Calculated properties

DD-r2SCAN run on bixbyite In2O3 (space group Ia-3), Mg on In's site next to a vacancy of In, on the In site with 6 O neighbours at a mean 2.18 Å and the In site with 6 O neighbours at a mean 2.19 Å, net spin 3 μB at charge +1 and 2 μB at charge 0 (remark: the same atoms are lower as another defect; the carrier changes its orbital on the way; such barriers missed their lab check, and real ones can be far lower) finished: Marcus-theory energy barrier to electron capture, initial charge +1 = 0.31 eV
HISS run on diamond cubic Si (space group Fd-3m), Ge on Si's site next to Te on Si's site, net spin 1 μB at charge +1 and 0 μB at charge 0 (remark: depends on the cell's size; such barriers missed their lab check, and real ones can be far lower) finished: Marcus-theory energy barrier to electron capture, initial charge +1 = 0.18 eV
DD-r2SCAN run on sapphire (alumina), C_O-H_i pair, μ_tot(q = 0) = 1 μB, μ_tot(q = -1) = 0 μB (remark: such barriers missed their lab check, and real ones can be far lower) finished: Marcus-theory energy barrier to electron capture, initial charge 0 = 2.03 eV, Marcus barrier for hole capture in charge state -1 = 1.46 eV
HSE06 run on monoclinic HfO2 (space group P21/c), N on O's site next to N on O's site, on the O site with 4 Hf neighbours at a mean 2.20 Å and the O site with 4 Hf neighbours at a mean 2.20 Å, net spin 1 μB at charge -1 and 0 μB at charge -2, in a metastable form at charge -2 (remark: one charge is never the lowest (negative U); the pair isn't bound at some charges; the host also self-traps holes; such barriers missed their lab check, and real ones can be far lower) finished: Marcus barrier for hole capture in charge state -2 = 0.20 eV
HSE06 run on HZO (HfZrO4) (space group Pc, no. 7), v_O-v_Zr pair, 1Hf+2Zr-coordinated O site (mean 2.11 Å), net spin polarization 0 μB in the 0 charge state and 1 μB in the -1 charge state (remark: one charge is never the lowest (negative U); the carrier changes its orbital on the way; the host also self-traps holes; from an extrapolated curve; such barriers missed their lab check, and real ones can be far lower) finished: Marcus barrier for hole capture in charge state -1 = 0.25 eV
HISS run on 2H-aluminum nitride, Si_Al-v_Al pair, μ_tot(q = 0) = 2 μB, μ_tot(q = -1) = 1 μB (remark: such barriers missed their lab check, and real ones can be far lower) finished: Marcus barrier for hole capture in charge state -1 = 0.73 eV
HSE06 run on 3C-SiC (space group F-43m), Sc on Si's site, net spin 0 μB at charge +1 and 1 μB at charge 0 (remark: the spin is unsure; may be a broken-symmetry spin state; other motions may carry the capture; the carrier changes its orbital on the way; from an extrapolated curve; such barriers missed their lab check, and real ones can be far lower) finished: Marcus-theory energy barrier to electron capture, initial charge +1 = 1.95 eV
HSE06 run on zinc blende gallium arsenide (space group F-43m, no. 216), S_As-v_As pair, μ_tot(q = +1) = 1 μB, μ_tot(q = 0) = 0 μB (remark: one charge is never the lowest (negative U); other motions may carry the capture; one vibration describes it poorly; from an extrapolated curve; such barriers missed their lab check, and real ones can be far lower) finished: Marcus-theory energy barrier to electron capture, initial charge +1 = 0.21 eV
HISS run on hexagonal gallium nitride, Ca_Ga-v_Ga pair, μ_tot(q = +2) = 2 μB, μ_tot(q = +1) = 1 μB (remark: the same atoms are lower as another defect; such barriers missed their lab check, and real ones can be far lower) finished: Marcus-theory energy barrier to electron capture, initial charge +2 = 1.79 eV, classical hole trapping barrier from configuration-coordinate potential energy curves, defect charge +1 before capture = 0.00 eV, Marcus barrier for hole capture in charge state +1 = 0.00 eV
DD-r2SCAN run on α-quartz silica (space group P3221, no. 154), C_Si-F_O pair, spin-polarized, total moment 0 μB at charge state +1 and 1 μB at charge state 0, not the lowest-energy structure but a metastable one at charge state +1 (remark: it has rearranged away from the named sites; other motions may carry the capture; such barriers missed their lab check, and real ones can be far lower) finished: Marcus-theory energy barrier to electron capture, initial charge +1 = 0.25 eV
DD-r2SCAN run on beta-gallium oxide (space group C2/m, no. 12), Ca_Ga-v_O pair, O site with 3 Ga neighbours at a mean 1.91 Å and Ga site with 6 O neighbours at a mean 2.00 Å, magnetic moment 0 μ_B at q = +1 and 1 μ_B at q = 0 (remark: one charge is never the lowest (negative U); one vibration describes it poorly; the host also self-traps holes; from an extrapolated curve; such barriers missed their lab check, and real ones can be far lower) finished: Marcus barrier for hole capture in charge state 0 = 0.37 eV
DD-r2SCAN run on hexagonal La2O3 (space group P-3m1), N on O's site, net spin 0 μB at charge +1 and 1 μB at charge 0, in a metastable form at charge +1 (remark: one charge is never the lowest (negative U); a lower electronic state was found; the carrier changes its orbital on the way; one vibration describes it poorly; such barriers missed their lab check, and real ones can be far lower) finished: Marcus-theory energy barrier to electron capture, initial charge +1 = 0.07 eV